Simulation summary

Formula	Symmetry	Theory	Result
trigonal In2Zn2Pt4Ba3	P-3m1	r²SCAN	Im ε_inter at ħω = 0.5 eV 53; Im ε_inter at ħω = 0.75 eV 36; Im ε_inter at ħω = 1 eV 29; Im ε_inter at ħω = 1.25 eV 22; Im ε_inter at ħω = 1.5 eV 20; Im ε_inter at ħω = 2 eV 17
LaPd2Ge2	P4/nmm	r²SCAN	Im ε_inter at ħω = 0.5 eV 65; Im ε_inter at ħω = 0.75 eV 46; Im ε_inter at ħω = 1 eV 28; Im ε_inter at ħω = 1.25 eV 22; Im ε_inter at ħω = 1.5 eV 17; Im ε_inter at ħω = 2 eV 11
orthorhombic Mo3Ta2Ti3	Immm	r²SCAN	Im ε_inter at ħω = 0.5 eV 119; Im ε_inter at ħω = 0.75 eV 61; Im ε_inter at ħω = 1 eV 39; Im ε_inter at ħω = 1.25 eV 28; Im ε_inter at ħω = 1.5 eV 23; Im ε_inter at ħω = 2 eV 23
orthorhombic Cu4Tm3Si4	Immm	r²SCAN	Im ε_inter at ħω = 3 eV 16; Im ε_inter at ħω = 5 eV 9.7
hexagonal Mg6Ba2Si3	P-62m	r²SCAN	Im ε_inter at ħω = 3 eV 17; Im ε_inter at ħω = 5 eV 4.3
tetragonal GaNi6Ti	P4/mmm	r²SCAN	Im ε_inter at ħω = 0.5 eV 22; Im ε_inter at ħω = 0.75 eV 42; Im ε_inter at ħω = 1 eV 56; Im ε_inter at ħω = 1.25 eV 54; Im ε_inter at ħω = 1.5 eV 49; Im ε_inter at ħω = 2 eV 33
orthorhombic CuPd4Te	Cmcm	r²SCAN	Im ε_inter at ħω = 0.5 eV 83; Im ε_inter at ħω = 0.75 eV 63; Im ε_inter at ħω = 1 eV 47; Im ε_inter at ħω = 1.25 eV 39; Im ε_inter at ħω = 1.5 eV 28; Im ε_inter at ħω = 2 eV 21
monoclinic Sn2AuLa8	C2/m	r²SCAN	Im ε_inter at ħω = 3 eV 12; Im ε_inter at ħω = 5 eV 5.5
monoclinic PtTe2Br	C2/m	r2SCAN+rVV10	Im ε_inter at ħω = 3 eV 14; Im ε_inter at ħω = 5 eV 3.4
hexagonal Ag2Mg3Y	P63/mmc	r²SCAN	Im ε_inter at ħω = 3 eV 6.7; Im ε_inter at ħω = 5 eV 4.4
Gd3CCl3	I4132	r²SCAN	Im ε_inter at ħω = 0.5 eV 14; Im ε_inter at ħω = 0.75 eV 14; Im ε_inter at ħω = 1 eV 19; Im ε_inter at ħω = 1.25 eV 11; Im ε_inter at ħω = 1.5 eV 7.2; Im ε_inter at ħω = 2 eV 3.8
Sr4AlSb4	P42/nmc	r2SCAN+rVV10	Im ε_inter at ħω = 3 eV 8.6; Im ε_inter at ħω = 5 eV 9.4